Computed values

Experimentally, CuInS2 (chalcopyrite, I-42d) has a refractive index of 2.6. When CuAu-ordered CuInS2 (space group P-4m2) is calculated with WC, the reflectance at 589 nm is 25.07 %, the refractive index at 589 nm is 2.791, the extinction coefficient at 589 nm is 0.727, the refractive index at 193 nm is 1.954 and the extinction coefficient at 193 nm is 1.784.
When La2Pt3Hg3 (space group Amm2) is calculated with GGA-PBEsol, the formation energy is -0.65 eV per atom.
When Ni3Cu7 (space group Cm) is calculated with PET-OMat-S (machine-learned potential), the lowest optical phonon at the zone centre (negative if imaginary) is 104.2 cm⁻¹.
When Ag3TeSe4 (space group Cmmm) (+0.5% uniaxial strain along [001]) is calculated with GGA-PBEsol (remark: doubtful), the density of states within about 0.4 eV of the Fermi level is 0.431 states/eV per atom.
When Ni₄Cu₃Co (space group P4/mmm) is calculated with SCAN+rVV10, the magnetic moment is 0.49 μB per atom.
We ran MACE-MPA-0 (machine-learned potential) on Mg₆S₅Se (space group C2/m) and found that its shear modulus (Hill average) is 47.86 GPa, its Young's modulus (Hill average) is 117.7 GPa, its Poisson's ratio (Hill average) is 0.230, its longitudinal speed of sound in a polycrystal is 6.830 km/s, its transverse speed of sound in a polycrystal is 4.047 km/s and its elastic Debye temperature is 507.0 K.
We ran DFT-LDA on Hg₇O₃Cl₂ (space group Pbcm) (biaxial ε_∥ = -2%, (001) plane) (remark: doubtful: it relaxed to a cell whose proportions differ from the given one's by over 8%) and found that its energy relative to the unstrained cell is 3.573 meV/atom and its mean in-plane stress, positive in tension is -1.261 GPa.
We ran HSE12s on GaAlAg₂O₄ (space group R3̄m) and found that its calculated band gap is 2.69 eV.
We ran SOGGA on Hf₆C₃N (space group C2) and found that its volume is 14.3 Å³ per atom.
When SbS₂ (space group C2/m) is calculated with HSE06+D3, the calculated band gap is 1.81 eV.
Measurements on unstrained RhCr3 (A15, Pm-3n) find a band gap of 0 eV (a metal, no gap). We ran HSE06 hybrid DFT on A15 RhCr₃ (+4.5% shear, axes [110] and [001]) and found that its calculated band gap is 0.00 eV.
We ran TPSS on Zn₂NiCoSc₂ (space group Pmna) and found that its density of states within about 0.4 eV of the Fermi level is 0.796 states/eV per atom.
We ran SOGGA on C₁₀F₂₂ (space group P1̄) (remark: doubtful: it includes the strain energy of another functional's geometry) and found that its formation energy is -1.48 eV per atom.
When CH₄N₂Se (space group P4̄2₁m) (biaxial ε_∥ = +1%, (001) plane) is calculated with DD-r2SCANH, the calculated band gap is 6.38 eV.
We ran GGA-PBEsol on In₃AlScYTe₆ (space group P1) and found that its energy relative to the C2 order with 40% unlike pairs is 18.99 meV/atom.
We ran HSE06 hybrid DFT on Fe7Al (space group I4/mmm) (+1.2% biaxial strain in the (001) plane) and found that its magnetic moment is 2.33 μB per atom.